{"formula": "trigonal Ca1 O2 Zn1", "sg": "P3121", "xc": "DFT (PBEsol)", "bulk modulus K [GPa]": 111}
{"formula": "tetragonal Cs3 I6 La1", "sg": "P42/m", "case": "K substitutional on Cs (next to 2 Cs and 8 I), 1 in every 12 substituted", "xc": "r2SCAN+D3(BJ)-ATM+SOC", "remark": "doubtful: it includes the strain energy of another functional's geometry", "substitution energy E_sub [eV]": 0.38}
{"formula": "monoclinic Ga2 H2 K1 Rb1", "sg": "Cm", "xc": "hybrid DFT (HSE06)", "remark": "doubtful: it includes the strain energy of another functional's geometry", "E_mix (ref. KGaH and RbGaH, both R-3m) [meV/atom]": 2.015}
{"formula": "triclinic In1 S2 Sb3 Te4", "sg": "P1", "case": "two-dimensional structure, layer number N = 1", "xc": "HISS", "E_vac − E_VBM [eV]": 6.01}
{"formula": "(100) monoclinic Cu6 Ni5 surface", "sg": "C2/m", "case": "12.2 Å thin film", "xc": "EAM (force field)", "γ_surf [J/m^2]": 2.88}
{"formula": "orthorhombic Nb13 W3", "sg": "Amm2", "case": "neutral Nb vacancy (site 3 of 7), Nb-rich limit, 32-atom supercell", "xc": "hybrid DFT (HSE06)", "remark": "doubtful: it includes the strain energy of another functional's geometry", "E_f [eV]": 3.43}
{"formula": "CaFeO2Cl", "sg": "C2/m", "xc": "DFT (PBEsol)", "net magnetic moment μ [μB per atom]": 0.78}
{"formula": "(100) monoclinic Ba3 In2 Pd7 surface", "sg": "C2/m", "case": "4.7 Å thin film", "xc": "DFT (r2SCAN)", "γ_surf [J/m^2]": 0.81}